Computed values

When an ordered monolayer of the carboxylic acid C11H5F17O2 (R-COOH → RCOO* + ½ H2, R = 1H,1H,2H,2H-perfluorodecyl) on clean Rh(111) single-crystal surface (coverage 2.3 molecules nm⁻², 1 per surface cell) is calculated with BEEF-vdW on rev-vdW-DF2 geometries (remark: not checked against measurements), the grafting energy per molecule from the vapour onto the ungrafted surface (favourable when negative) is -1.24 eV and the bare-surface work function Φ0 is 5.36 eV.

When Cl_i in wurtzite gallium nitride (q = +1, without phonon-carrier scattering, orientational average) is calculated with PBEsol (partly with r2SCAN force constants) + T-matrix and Boltzmann transport (remark: the same calculation in r2SCAN missed its lab check on dopants that give free carriers; the defect's scattering is probably a little low), the phonon thermal conductivity at 300 K and a defect density of 1 × 10¹⁷ cm⁻³ is 223 W/m·K, the 300 K lattice thermal conductivity at a defect density of 1E18 cm-3 is 213 W/m·K, the κL at 300 K with 1 × 10¹⁹ defects/cm³ is 164 W/m·K, the kph (300 K, defect conc. 1e20 cm⁻³) is 71.5 W/m·K and the κph (T = 300 K, n_def = 1 × 10²¹ cm⁻³) is 21.4 W/m·K.

We ran PBEsol ΔSCF on r2SCAN geometries on the V_As-Te_As associate in cubic gallium arsenide (charge +2, atom: As with 4 Ga at 2.40 to 2.49 Å, 4.0 Å from the defect) (remark: such values missed their lab check; one k-point can split like atoms by about 0.3 eV) and found that its ΔBE(As 3d) vs. defect-free bulk is 0.57 eV.

When the reaction SiI* + H* → HI* + Si* on Si-terminated TaSi2(10-12) precovered with 7.9 Si per nm² (1.53 nm² cell) is calculated with RPBE//rev-vdW-DF2, the reverse barrier referenced to the products adsorbed separately is 0.19 eV.

When the aqueous cleavage of the In-O bond of In(OH)2(H2O)-OSn(OH)3 (a cluster model of an oxide of In, Ga, Zn or Sn, such as IGZO or ITO) by HF (3 further explicit waters, etchant at 1 mol/L, a path on which the metal first binds the new group) is calculated with PBE0-D3(BJ)/SMD//B3LYP-D4 (remark: this method missed its lab check; includes the metal's uptake of water; the metal may hold too few waters; forms with a further bridge, which can be much lower, were left out), the ΔG of the reactant complex vs. separated reactants (25 °C) is -85.1 kJ mol⁻¹, the Gibbs energy change at 25 °C on going from the separated reactants to transition state 1 (In-F formation accompanied by 2 H transfers) is -54.0 kJ mol⁻¹ and the ΔG‡(TS2) with respect to the separated reactants for In–O bond scission at 25 °C is -58.9 kJ mol⁻¹.

We ran DFT (r2SCAN) on Al3Sc (scandium trialuminide) in #221 (L12 structure, P = 8 GPa held constant, [100] uniaxial tension, other stresses relaxed, stress and strain zeroed at the hydrostatic state) and found that its relative change in volume ΔV/V0 under 15% tensile strain is 9.4 %.

We ran binary-encounter-Bethe (BEB) theory on G0W0 levels//ωB97X-D3(BJ) on gaseous Au(PH3) (name: (phosphine)gold) (remark: not checked against measurements) and found that its electron-impact total ionization cross section (TICS) at 50 eV is 12.4 Å², its electron-impact total ionization cross section (TICS) at 70 eV is 12.6 Å², its electron-impact total ionization cross section (TICS) at 100 eV is 12.0 Å², its electron-impact total ionization cross section (TICS) at 200 eV is 9.38 Å², its electron-impact total ionization cross section (TICS) at 500 eV is 5.48 Å² and its electron-impact total ionization cross section (TICS) at 1000 eV is 3.31 Å².

We ran DFT (PBEsol) on the band of the antisymmetric Al-C stretch of CH3 bonded to Al (mixed with the rock of CH3 bonded to Al; the higher in wavenumber of 2 such; 2 modes per cell) at the reacting site after the step O-SiMe3* + Al2Me6 → O-Al2Me5* + SiMe4 (earlier: SiMe3(NMe2) binds at O-H and loses NMe2 as HNMe2) on hydroxylated α-Al2O3(0001), with 15.3 bridging OH per nm² (1.4 nm² cell) (remark: such values missed their lab check in r2SCAN+rVV10; the product may have lower forms) and found that its intensity-weighted mean harmonic frequency is 631 cm^-1.

We ran r2SCAN+rVV10 on the etch step *Zn + *SH + HI(g) → *Zn-I + H2S(g) (HI turning SH into H2S) on ZB ZnS(110) with H2S at one per top Zn site, one in three dissociated to SH and H (1.22 nm² surface cell) (remark: not checked against measurements; a higher saddle may lie on the way; no saddle was found) and found that its reaction barrier with respect to the path's starting point is 0.38 eV.

When the Cl-decorated V_O near the interface of amorphous Al2O3 on ZnO(11-20) (at a depth of 0.5 Å in amorphous Al2O3 from interface 1) is calculated with DFT (r2SCAN) (remark: one site in one model; a lower structure may be missing; not checked against measurements), the binding energy with respect to free atomic chlorine (positive if favorable) for a Fermi level at the ZnO valence band edge is 0.77 eV, the BE w.r.t. free Cl atom (positive = bound, midgap EF in ZnO) is 1.39 eV and the energy gain on capture of a neutral Cl atom from vacuum (Fermi level at the ZnO conduction-band minimum, positive if exothermic) is 2.01 eV.

When F⁻ attack on a SiF3-OSi(OH)3 cluster representing SiO2 with Si–O bond rupture in aqueous medium (1 M etchant, 2 more waters treated explicitly, associative channel) is calculated with DLPNO-CCSD(T)/CBS//B3LYP-D4 plus ωB97M-V/SMD solvation (remark: this method missed its lab check; no saddle was found, so a constrained structure stands in for it), the first transition-state free energy referenced to the reactants at infinite separation (silicon–fluorine bond formation, 25 °C) is 8.2 kJ mol⁻¹.

When the reaction SiH2Cl* → SiH2* + Cl* (decomposition of an adsorbed fragment; the group's Cl moves to a surface Ge atom that is three or more bonds from its site, and its Si atom bonds to a surface Ge atom that is two bonds from its site) at the two atoms of one dimer (Ge-SiH2Cl and Ge-Cl) on otherwise adsorbate-free Ge(001)-2×1 at −3.0% in-plane strain (2.41 nm² surface cell) is calculated with transition-state theory on r2SCAN+rVV10 (remark: this method missed its lab check on barriers; a higher saddle may lie on the way; a state with two lone dangling bonds may have a lower, spin-polarized form; other bonds change too; the reference surface relaxed to a lower form), the log10 of k in 1/s for the activated step at a temperature of 300 °C is 1.8, the log10 of k in 1/s for the activated step at a temperature of 400 °C is 3.3 and the log10 of k in 1/s for the activated step at a temperature of 500 °C is 4.5.

When an O atom (neighbours Ga at 1.88 Å (which has 4 O), In at 2.06 Å (4 O), In at 2.08 Å (5 O); 2.71 Å from the defect) at an O vacancy holding one H (charge +1; as H on metal; the missing O was bonded to 4 In; nearest metals In at 2.2 Å, In at 2.2 Å, In at 2.5 Å, In at 2.6 Å and Ga at 3.6 Å) in amorphous In-Ga oxide (In:Ga = 2:1) is calculated with HSE06 ΔSCF on r2SCAN geometries (remark: not checked against measurements; a learned potential made the glass; without the cell's charged background, about 0.2 eV higher per unit of positive charge), the O 1s core-level shift (CLS) from the mean O binding energy in the pristine film is 0.26 eV.

When the polar Pca2₁ phase of Hf0.5Zr0.5O2 with 3.12 cat.% Zn and compensating vacancies on 1.56% of O sites (one Zr16Hf15ZnO63 quasi-random supercell as a single-domain (111) film, equibiaxial strain of +2%, Voigt axes set with 1 on the long axis and 3 on the polarization vector counted from the fluorite structure) is calculated with r2SCAN+rVV10 (remark: not checked against measurements), the piezoelectric coefficient e33 is -1.25 C/m², the piezoelectric coefficient e31 is -2.28 C/m², the piezoelectric coefficient e32 is -1.82 C/m², the piezoelectric coefficient e15 is -0.31 C/m² and the piezoelectric coefficient e24 is 0.70 C/m².

When solid Ga2(C7H13N2)2(Me)4 (C7H13N2 has SMILES CC(C)[N-]C1=NCCC1) (molecular solid, P21/c, 2 f.u. per primitive cell, assumed isostructural with the aluminum analogue) is calculated with r2SCAN-D4//rev-vdW-DF2 (remark: the same calculation in rev-vdW-DF2 missed its lab check on differences between like compounds; melting and decomposition are ignored; this method overstates metal-organics' vapor pressures, on average over tenfold), the log10 vapour pressure (Pa) at 25 °C is -0.8.

When Cl bound to the Ti vacancy in TiAl (titanium aluminide) in #123 (Cl with 4 Ti and 4 Al neighbors, one Al leaving its site to form the antisite Al_Ti) is calculated with DFT (r2SCAN) (remark: run without spin, though r2SCAN would give the crystal moments), the Cl LVM energy (lowest of 3 modes, fixed host) is 28 meV, the second-lowest of the three local vibrational mode energies of Cl (host atoms fixed) is 28 meV and the ħω_max of the three Cl modes (fixed host) is 29 meV.